Simulation summary

monoclinic HfO₂, S–Mg complex (S(O)–Mg(Hf)), charge -1, spin 1/2, on the O site with 3 Hf at a mean 2.08 Å, about C1 symmetry, nucleus: O with 4 Hf at 2.14 to 2.23 Å, 2.9 Å from the atom with the most spin; hybrid DFT (HSE06) (remark: this charge is never the stable one); net p-electron spin within the atom's projector augmented-wave sphere: 0.022 electrons
nitrided SiO₂ on the (0001) and (000-1) faces of 4H-SiC, C atom (bonded to 1 H at 1.11 Å and 3 Si at 1.88 to 1.91 Å; bonded to the added H; 0.6 Å into the 4H-SiC from the interface at the Si face (0001) of 4H-SiC) at Al on Si's site with added H (charge 0; 1.5 Å into the 4H-SiC from the interface at the Si face (0001) of 4H-SiC) in a stack; r2SCAN ΔSCF on HSE06 geometries (remark: atoms' shifts narrowly missed their lab check; one small model of the interface); ΔBE (C 1s, same atom, with defect minus without): 0.31 eV
wurtzite ZnS doped with 41.7% Cd on the cation sites, σ = 0, monodomain, single SQS configuration, Zn₂₈Cd₂₀S₄₈; DFT (LDA) (remark: not checked against measurements); elastic constant C11: 114 GPa; elastic constant C12: 61 GPa; elastic constant C13: 52 GPa; elastic constant C33: 134 GPa; elastic constant C44: 23 GPa
conversion of surface-bound HCOOH to surface-bound COOH and one H adatom on Ru(101̄5) with acac preadsorbed at an areal density of 1.8 nm⁻², 1.69 nm² cell, acac: acetylacetonate; RPBE//rev-vdW-DF2 (remark: not checked against measurements); energy of reaction with all species adsorbed separately: -0.83 eV
wurtzite GaN [P6₃mc, no. 186], vacancy–Ca complex (V(Ga)–Ca(Ga)), M_tot = 2 μ_B at q = -2, M_tot = 1 μ_B at q = -3; DFT (r2SCAN) (remark: one charge is never the lowest (negative U); the pair isn't bound at some charges); generalised configuration coordinate offset ΔQ between the -2 and -3 charge states: 1.37 amu^½ Å; maximum ionic displacement between the -2 and -3 charge states: 0.08 Å
diffusion of Ti along the Σ3 (112) symmetric tilt grain boundary with a [11̄0] tilt axis in bcc W; DFT (r2SCAN) (remark: this method missed its lab check); ΔE for moving the solute from its most stable bulk W site to the segregation site (negative = downhill): 0.14 eV
(0001)-oriented β-Si₃N₄ with 6.0 NH₂ and 6.0 NH surface species per nm², band of the Hf-N stretch of N bonded to two C and Hf (mixed with the rock of CH3 bonded to N; one mode per cell) at the reacting site after the step N-H* + Hf(NMe2)4 → N-Hf(NMe2)3* + HNMe2, supercell cross-section 1.5 nm²; rev-vdW-DF2 (remark: not checked against measurements; the product may have lower forms; less sure, as it couples to atoms that were held); IR intensity per cell from the dynamic dipole normal to the surface: 2.3 km/mol
acid ionization of [Au(C₃H₄N₂)(H₂O)₃]³⁺ in water to H⁺ and the conjugate base [Au(C₃H₄N₂)(OH)(H₂O)₂]²⁺, ligand, in any protonation state: pyrazole; ωB97M-V/SMD//B3LYP-D4 with 12 explicit outer waters plus a DLPNO-CCSD(T) correction found without them (remark: the same calculation in ωB97M-V/SMD missed its lab check; the method's mean absolute error on like measurements is 1.9 log units); pK_a at 25 °C: -5.2
Mo(110)/a-Al₂O₃/Mo(110) MIM structure with 6.2 added oxygen atoms per nm², Al on Mo's site (1.0 Å outside the electrode's outer plane; nearest its centre are Al at 0.0 Å, O at 1.8 Å and O at 1.9 Å) in a stack; PBEsol on r2SCAN geometries (remark: atoms' shifts narrowly missed their lab check; one small model of the interface; the stack has a lower, rebuilt form); initial-state Al 2p XPS shift produced by the defect at a single atomic site 3.6 Å from its center: -0.01 eV; initial-state O 1s XPS shift produced by the defect at a single atomic site 3.7 Å from its center: -0.02 eV
reaction AlCpI* → Al(Cp)* + I* on Al/Rh-terminated RhAl(110); harmonic transition-state theory on rev-vdW-DF2 (remark: this method missed its lab check on barriers; an adsorbate's ring lies on the surface, and has nearly left its metal; the barrier may be far too high, as the path may not begin at the reactant's lowest pose); log10 of the forward rate coefficient in s⁻¹ at 200 °C: 8.6; log10 of the forward rate coefficient in s⁻¹ at 300 °C: 9.5; log10 of the forward rate coefficient in s⁻¹ at 400 °C: 10.2
Ti(C₆H₆)₂(g) + 4 SiH₂I₂(g) → TiSi₂(s) + 2 C₆H₆(g) + 2 SiI₄(g) + 4 H₂(g); ωB97M-V with measured sublimation enthalpies and rev-vdW-DF2's formation energy of the solid (remark: this method missed its lab check); ΔH_298K for the reaction: -2.69 eV
extra nickel atom in compacted amorphous SiO₂, defect charge +1, E_F at mid-gap, mean over cells (lowest-energy site in each); DFT (r2SCAN) (remark: not checked against measurements; the glass is a bond-switching model); E_sol vs. bulk Ni: 2.40 eV; solution energy relative to an isolated Ni atom: -2.19 eV
CH₃C(ads) → CH₂C(ads) + H(ads) on Al/Cu-terminated η2-CuAl(001) in the b < c < a axis setting; rev-vdW-DF2; TS C···H distance (bond cleavage): 1.83 Å; magnitude of the imaginary vibrational wavenumber at the saddle point, slab kept rigid: 628 cm^-1; Bader charge on the adsorbate in the transition state (net): -1.90 e; zero-point vibrational energy correction to the forward reaction barrier: -0.15 eV
clean Au(111) single-crystal surface, ordered monolayer of the sulfonic acid C18H38O3S (R-SO3H → RSO3* + ½ H2, R = octadecyl), 4.58 molecules/nm², 1 per cell; optB88-vdW on rev-vdW-DF2 geometries (remark: this kind of calculation missed its lab check; such changes were mostly too negative; noisy by about 0.05 eV; without the herringbone reconstruction); work function shift ΔΦ on coating: -1.39 eV
amorphous Al₂O₃ (bare surface), etch step PF3(g) → F (on 1 Al) + PF2 (on 1 O) (PF3 breaking its P-F bond), supercell cross-section 1.11 nm²; transition-state theory on RPBE//r2SCAN+rVV10 (remark: not checked against measurements; one patch of a glass that a learned potential made); log10 of the elementary-step rate per free surface site in s⁻¹ from the gas at p = 1 Torr and T = 600 °C: 1.5; log10 k (k in s⁻¹, reaction from the adsorbed state, 25 °C): 10.9; log10 k (k in s⁻¹, reaction from the adsorbed state, 250 °C): 11.6
amorphous Ga2O3, O atom (bonded to 3 Ga; 3.39 Å from the defect) at an O vacancy holding one H (charge -1; as H on metal; the missing O was bonded to 3 Ga; nearest metals Ga at 1.4 Å, Ga at 1.7 Å, Ga at 2.1 Å, Ga at 3.1 Å and Ga at 3.5 Å); DFT (r2SCAN) (remark: such values missed their lab check; a learned potential made the glass; metals trap two of the electrons); NQCC C_Q for ¹⁷O: 3.86 MHz; EFG asymmetry parameter η: 0.57
pristine (110) surface of rutile TiO₂, ordered monolayer of the sulfonic acid C6H6O3S (R-SO3H → RSO3* + H*, R = phenyl, H* on a surface anion), 2.61 molecules/nm², 1 per cell; rev-vdW-DF2 (remark: sensitive to the slab's thickness); average number of bonds anchoring the adsorbate to the surface: 2 per molecule; average distance from the adsorbate's O to the surface Ti atoms it is bonded to: 2.10 Å
clean Pt(111) single-crystal surface, ordered monolayer of the phosphonic acid C4H11O3P (R-PO(OH)2 → RPO3H* + ½ H2, R = butyl), 4.28 molecules/nm², 2 per cell; rev-vdW-DF2 (remark: this kind of calculation missed its lab check; such changes were mostly too negative); work function shift ΔΦ on coating: -2.09 eV
V_N–H pair near the Al₂O₃/Al₀.₂₅Ga₀.₇₅N(0001) heterointerface, Ga-face Al₀.₂₅Ga₀.₇₅N(0001)/Al₂O₃, interface no. 1, 1.5 Å on the Al₀.₂₅Ga₀.₇₅N side; HISS (remark: one site in one model; a metastable level in HSE06; includes a wider rearrangement of the stack; the same calculation in HSE06 missed its lab check); (+1/0) charge transition level above the VBM of Al₀.₂₅Ga₀.₇₅N: 2.42 eV
amorphous InGaZnO_x (In/Ga/Zn molar ratio 2/1/2), Zn atom (bonded to 4 O; 3.66 Å from the defect) at an O vacancy holding one H (charge -1; as H on metal; the missing O was bonded to 3 In and 1 Zn; nearest metals In at 1.8 Å, In at 2.2 Å, Zn at 2.2 Å, In at 2.3 Å and Zn at 3.7 Å); DFT (r2SCAN) (remark: such values missed their lab check; a learned potential made the glass; it may ionize in a larger cell; metals trap two of the electrons, and in HSE06 such forms are almost never as stable as charge +1); ⁶⁷Zn quadrupolar coupling constant C_Q: -18.2 MHz; EFG asymmetry parameter η: 0.88
Al(C2H5)2(EtCp) adsorbed on Al-terminated Ni2Al3(10-11); detailed balance with unit sticking on rev-vdW-DF2 (remark: this method missed its lab check on binding energies; an adsorbate's ring lies on the surface, and has nearly left its metal); log₁₀ of the desorption rate coefficient in s⁻¹ at 200 °C: -3.5; log₁₀ of the desorption rate coefficient in s⁻¹ at 300 °C: 0.4; log₁₀ of the desorption rate coefficient in s⁻¹ at 400 °C: 3.1
atomic O coadsorbed with 3.0 preadsorbed CHC per nm² on Rh(111), cell cross-section 1.01 nm^2; rev-vdW-DF2; net charge of the adsorbed species by Bader analysis: -0.75 e; adsorption-induced work function shift Δφ: 0.11 eV; highest harmonic vibrational frequency of the adsorbate: 499 cm^-1
low quartz (SiO₂), F–Hf complex (Fᵢ–Hf(Si)), net spin moment: 0 μB for charge +1, 1 μB for charge 0, metastable defect configuration for charge +1; DFT (r2SCAN) (remark: the same atoms are lower as another defect; one charge would lose its carrier to a band; such energies were too low in their lab check); E_em^vert (e⁻ capture, initial q = +1): 3.74 eV; vertical photoionisation energy for hole release from charge state +1: 2.87 eV
aqueous cleavage of the Si-Si bond of SiH-Si at a corner of a ten-atom cage cut from silicon and capped with H, as on a (111) face (a cluster model of silicon) by F⁻ with NH4⁺, 1 M pre-complexed etchant, +3 explicit H2O, direct reaction, no adduct formed; ωB97M-V/SMD//B3LYP-D4 (remark: this method missed its lab check); G(reactant complex) − G(separated reactants) at 25 °C: 27.3 kJ mol⁻¹; relative Gibbs energy ΔG of the intermediate (bond cleaved, incoming group bound to the central atom, 25 °C, separated reactants as zero): 92.0 kJ mol⁻¹; G_rel of the second TS (H transfer and Si–O bond formation, 25 °C, zero at the isolated reactants): 109.9 kJ mol⁻¹; ΔG_PC relative to isolated reactants (T = 25 °C): -2.1 kJ mol⁻¹
clean Al(111) single-crystal surface, ordered monolayer of the amine C10H6F17N (R-NH2 → RNH2*, R = 1H,1H,2H,2H-perfluorodecyl); r2SCAN+rVV10 on rev-vdW-DF2 geometries (remark: not checked against measurements; a thicker slab binds a little more weakly; a small difference, which magnifies errors); reaction energy ΔE_r per molecule inserted into the monolayer (from 2.42 to 2.90 molecules/nm², negative if downhill): -1.1 eV; reaction energy ΔE_r per molecule inserted into the monolayer (from 2.90 to 3.63 molecules/nm², negative if downhill): -1.9 eV
oxygen vacancy near the a-SiO₂/β-Ga₂O₃(010) interface, a-SiO₂ side, 3.1 Å from interface 1, site with 2 Si nearest neighbors; HISS (remark: one site in one model; a nearby site is lower; a lower state of another sort isn't counted; the same calculation in HSE06 missed its lab check); U_eff = E(q+1) + E(q−1) − 2E(q) at q = +1: -2.04 eV
Co-doped Ir(111)/bilayer graphene coincidence interface, one solute per 0.83 nm² of interface, 13:16 surface-cell match, rotation angle 13.9°, graphene under -0.5% and -0.5% in-plane strain; rev-vdW-DF2 (remark: the same calculation in r2SCAN missed its lab check; an idealized interface, with no sites tried inside the graphene); Rice-Wang change in cleavage work per impurity atom (negative when embrittling), impurity left on the Ir side of the cleaved interface: 0.00 eV
InP:Hg (F-43m, N_Hg = 3.1×10²⁰ cm⁻³, 1.56% of In sites), periodic doping with neutral atoms, cell held at the pristine r2SCAN+rVV10 size and shape; DFT (r2SCAN) (remark: the same calculation in HSE06 missed its lab check); SOC-induced change in optical effective mass (undoped host, rigid bands, same hole concentration): 14 %
MgO [Fm-3m], Li on Mg's site next to Li on Mg's site, in its lowest form at each charge; HSEsol (remark: not checked against measurements); relaxation volume ΔV_rel of the 0 charge state: 0.7 Å³
amorphous Ga-Zn-O with Ga:Zn = 1:1, O atom (bonded to 1 Ga and 3 Zn at 1.87 to 2.07 Å), no defects, quench #7; DFT (r2SCAN) (remark: such values missed their lab check; a learned potential made the glass); NQCC C_Q for ¹⁷O: 3.12 MHz; EFG asymmetry parameter η: 0.48
PtAl₂ [Fm3̄m, no. 225], cubic fluorite phase, [210] tensile loading, zero lateral and shear stresses; DFT (r2SCAN) (remark: not checked against measurements; in r2SCAN an instability sets in before the peak); engineering strain corresponding to the ideal tensile strength: 32.5 %
amorphous In-Ga-Zn oxide (In:Ga:Zn = 1:3:2), Zn atom (bonded to 4 O; 2.66 Å from the defect) at interstitial H (charge -1; as a hydroxyl; nearest metals Zn at 2.6 Å, Zn at 2.7 Å, Ga at 2.7 Å, In at 2.8 Å and Ga at 2.9 Å); HSE06 on r2SCAN geometries (remark: such values missed their lab check; a learned potential made the glass; metals trap two of the electrons, and in HSE06 such forms are almost never as stable as charge +1); ⁶⁷Zn quadrupolar coupling constant C_Q: 20.0 MHz